First-principles data

| compound | case | method | remark | result |
|---|---|---|---|---|
| bare a-InGaZnO$_{4}$ surface | C atom (bonded to 3 H and N; one of 8 alike) of intact adsorbed Hf(NMe2)4, adsorbate coverage of 0.86 per nm² | PBEsol ΔSCF on r2SCAN+rVV10 geometries | its lab check passed, but had no case like this; one small patch, and a learned potential made the glass; partly dissociated, with a bond stretched by over 18% | core-level C 1s binding energy (from the vacuum level of the adsorbate-free surface, calibrated to one measured line) 291.44 eV |
| p(2×1)-O/Mo(110) (0.5 ML, threefold hollow) | C atom (bonded to H and 2 C; one of 5 alike) of intact adsorbed aniline, adsorbate coverage of 0.89 per nm² | PBEsol ΔSCF on r2SCAN+rVV10 geometries | its lab check passed, but had no case like this | core-level C 1s binding energy (from the Fermi level, calibrated to one measured line) 284.42 eV |
| (0001) face of ruthenium with 25% of its hcp hollows filled by oxygen in a 2×2 superstructure | C atom (bonded to 3 H and C; one of 3 alike) of intact adsorbed GaEt3, adsorbate coverage of 0.99 per nm² | PBEsol ΔSCF on r2SCAN+rVV10 geometries | its lab check passed, but had no case like this; at best metastable, as a reacted form is lower | core-level C 1s binding energy (from the Fermi level, calibrated to one measured line) 283.89 eV |
| hydroxylated m-HfO$_{2}$(-111) with terminal and bridging OH coverages of 2.3 and 2.3 nm⁻² | C atom (bonded to 2 O and C) of intact adsorbed tBuCOOH, adsorbate coverage of 0.76 per nm² | r2SCAN ΔSCF on r2SCAN+rVV10 geometries | its lab check passed, but had no case like this; at best metastable, as a reacted form is lower; less sure, as electrons probably drifted into a level that the hole pulls down | core-level C 1s binding energy (from the vacuum level of the adsorbate-free surface, calibrated to one measured line) 293.89 eV |